Mg-Nb co-doped m-HfO2 (P21/c), 6.25 cat% Mg and 12.5 cat% Nb, zero stress, one Hf26Nb4Mg2O64 special quasirandom structure (SQS) by r2SCAN+rVV10 → effective coordination of O atoms 3.4, mean interatomic distance from O to its bonded neighbors 2.111 Å
Gd-doped antipolar orthorhombic Pbca Hf0.25Zr0.75O2 with 6.25% Gd on the cation sites and 1.56% charge-compensating O vacancies on the O sites, zero stress, one Zr23Hf7Gd2O63 special quasirandom structure (SQS) by r2SCAN+rVV10 → effective coordination of O atoms 3.4, mean interatomic distance from O to its bonded neighbors 2.147 Å
Ga-doped Pbcn Hf0.75Zr0.25O2 (6.25 cat.% Ga) with compensating O vacancies on 1.56% of O sites, zero stress, one Hf23Zr7Ga2O63 special quasirandom structure (SQS) by r2SCAN+rVV10 → effective coordination of O atoms 2.9, mean interatomic distance from O to its bonded neighbors 2.073 Å
Pca2₁ Hf0.5Zr0.5O2 with 6.25% Na on cation sites, compensated by vacancies on 4.69% of O sites, zero stress, one Hf15Zr15Na2O61 special quasirandom structure (SQS) by r2SCAN+rVV10 → effective coordination of O atoms 3.3, mean interatomic distance from O to its bonded neighbors 2.132 Å